Computed values

According to GFN1-xTB (tight binding), NbW2MoSe8 in P-6m2 has an elastic stiffness constant C33 of 87.95 GPa and an elastic stiffness constant C44 of 8.31 GPa.

At the GGA-PBEsol level, cesium bismuth molybdate (CsBiMo₂O₈) in P3̄m1 shows an elastic stiffness constant C33 of 24.51 GPa, an elastic stiffness constant C44 of 8.94 GPa, a VRH Poisson's ratio of 0.307, a polycrystalline longitudinal elastic wave velocity v_l of 2.933 km s⁻¹, a S-wave velocity of the polycrystalline material of 1.547 km s⁻¹ and an elastic Debye temperature θ_D of 184.3 K.

According to GGA-PBE, LuInGa₂O₆ in P3̄m1 has an elastic stiffness constant C33 of 242.9 GPa, an elastic stiffness constant C44 of 94.36 GPa, a VRH Poisson's ratio of 0.307, a polycrystalline longitudinal elastic wave velocity v_l of 6.106 km s⁻¹, a S-wave velocity of the polycrystalline material of 3.224 km s⁻¹ and an elastic Debye temperature θ_D of 465.2 K.

At the GGA-PBE level, LaIn2N3 in P-3m1 shows an elastic stiffness constant C33 of 244.6 GPa and an elastic stiffness constant C44 of 54.57 GPa.

At the GGA-PBE level, CaAl2Si2-type BaMg2As2 in P-3m1 shows an elastic stiffness constant C33 of 87.88 GPa, an elastic stiffness constant C44 of 36.83 GPa, a VRH Poisson's ratio of 0.206, a polycrystalline longitudinal elastic wave velocity v_l of 4.692 km s⁻¹, a S-wave velocity of the polycrystalline material of 2.855 km s⁻¹ and an elastic Debye temperature θ_D of 311.0 K.

At the LDA level, CdMg in P-6m2 shows an elastic stiffness constant C33 of 105.1 GPa, an elastic stiffness constant C44 of 21.68 GPa, a VRH Poisson's ratio of 0.348, a polycrystalline longitudinal elastic wave velocity v_l of 3.731 km s⁻¹, a S-wave velocity of the polycrystalline material of 1.801 km s⁻¹ and an elastic Debye temperature θ_D of 219.7 K.

According to GFN1-xTB (tight binding), wurtzite copper(I) chloride in P6₃mc has an elastic stiffness constant C33 of 87.26 GPa, an elastic stiffness constant C44 of 10.57 GPa, a VRH Poisson's ratio of 0.403, a polycrystalline longitudinal elastic wave velocity v_l of 4.388 km s⁻¹, a S-wave velocity of the polycrystalline material of 1.770 km s⁻¹ and an elastic Debye temperature θ_D of 216.6 K. In experiments on CuCl (sphalerite, F-43m), the Debye temperature is 240 K (300 K). In experiments on CuCl (zincblende, F-43m), the Poisson's ratio is 0.396 (Hill average from single-crystal stiffnesses, ultrasonic pulse), the longitudinal speed of sound is 3.512 km/s (Hill average from single-crystal stiffnesses, ultrasonic pulse) and the transverse speed of sound is 1.456 km/s (Hill average from single-crystal stiffnesses, ultrasonic pulse).

At the LDA level, Ga₄Se₃S in P3m1 shows an elastic stiffness constant C33 of 35.62 GPa and an elastic stiffness constant C44 of 8.28 GPa.

At the GGA-PBEsol level, Al₅GaN₆ in P3m1 shows an elastic stiffness constant C33 of 362.7 GPa, an elastic stiffness constant C44 of 105.9 GPa, a VRH Poisson's ratio of 0.255, an empirically predicted hardness H_V of 17.61 GPa, a polycrystalline longitudinal elastic wave velocity v_l of 9.707 km s⁻¹ and a S-wave velocity of the polycrystalline material of 5.567 km s⁻¹.

According to GGA-PBEsol, GaNbC₂ in P6₃mc has an elastic stiffness constant C33 of 273.4 GPa, an elastic stiffness constant C44 of 36.20 GPa, a VRH Poisson's ratio of 0.336, a polycrystalline longitudinal elastic wave velocity v_l of 6.372 km s⁻¹, a S-wave velocity of the polycrystalline material of 3.166 km s⁻¹ and an elastic Debye temperature θ_D of 446.1 K.

According to GGA-PBEsol, Cd₂SeTe in R3m has an elastic stiffness constant C33 of 73.91 GPa and an elastic stiffness constant C44 of 12.46 GPa.

At the GGA-PBEsol level, lithium arsenide (Li₃As) in P6₃/mmc shows an elastic stiffness constant C33 of 90.36 GPa, an elastic stiffness constant C44 of 22.80 GPa, a VRH Poisson's ratio of 0.159, a polycrystalline longitudinal elastic wave velocity v_l of 5.655 km s⁻¹, a S-wave velocity of the polycrystalline material of 3.600 km s⁻¹ and an elastic Debye temperature θ_D of 467.7 K.